Calculated properties

bare Cu(100), ordered monolayer of the alkyne C14H26 (R-C≡CH → RCC* + ½ H2, R = dodecyl), 5.26 molecules per nm², 2 per cell
functional: BEEF-vdW on rev-vdW-DF2 geometries
remark: not checked against measurements
reaction energy per molecule relative to the uncoated surface and gas-phase molecules (negative = favorable): -1.34 eV
bare-substrate work function: 4.73 eV